Calculations on a wurtzite Al0.67Sc0.33N(0001) film sandwiched between two W(110) electrodes under short-circuit boundary conditions (8 cation planes thick, ordered alloy with zigzag chains of the rarer cation, bcc W strained to fit the film, abrupt single-domain model, with 1/3 N added for each outermost cation at its top interface, polarized toward the top interface, at the interface that the polarization points toward) with r2SCAN+rVV10 (remark: not checked against measurements) yield a N_contacts/A for N(film)–W(electrode) of 10.9 per nm², a closest N(film)···W(electrode) contact of 2.00 Å, a mean contact distance d(N_film–W_electrode) of 2.07 Å, a N_contacts/A for Sc(film)–W(electrode) of 13.3 per nm², a closest Sc(film)···W(electrode) contact of 2.95 Å and a mean contact distance d(Sc_film–W_electrode) of 3.53 Å.